Calculated properties

[r2SCAN+rVV10] GeLaO6Sb in P312: net magnetic moment μ = 0.0 Bohr magnetons per atom
[an optimally tuned hybrid (PBE-based, with a spin-orbit correction)] CuAu-ordered AlCuSe2 in P-4m2: calculated Eg,dir − Eg,fund (OT hybrid functional) = 0.00 eV
[r2SCAN+rVV10] Rb2S3Si in C2/m, (11-1) facet: ionisation energy = 4.5 eV
[r2SCAN meta-GGA] MgZnSeS in P3m1: shear modulus μ = 23 GPa, Young modulus = 62 GPa
[r2SCAN meta-GGA] O54TiZr26 in Fm-3m, no spin: enthalpy of formation = -3.7 eV per atom
[r2SCAN meta-GGA] BeGeSb2 in I-42d: net magnetic moment μ = 0.0 Bohr magnetons per atom
[r2SCAN+rVV10] A15 HgZr3: enthalpy of formation = -0.2 eV per atom
[the study of a defect (r2SCAN, along one configuration coordinate)] MoNb2O8 in P1, vanadium dopant on a molybdenum site: full width at half height of the defect luminescence band at 300 K = 0.64 eV, Huang-Rhys factor of the defect = 15.1
[DFT (PBEsol)] Ge2Nb3 in P4/mbm: bulk modulus K = 192 GPa
[r2SCAN meta-GGA] Al12Na in I4/mmm, (110) facet: r²SCAN adsorption energy of O = -1.90 eV
[r2SCAN meta-GGA] Hg3Mg8PbS12 in P1, (11-1) facet: surface energy = 0.5 J/m²
[r2SCAN meta-GGA] As4K2Zn5 in Cmcm, (001) facet: surface energy = 0.5 J/m²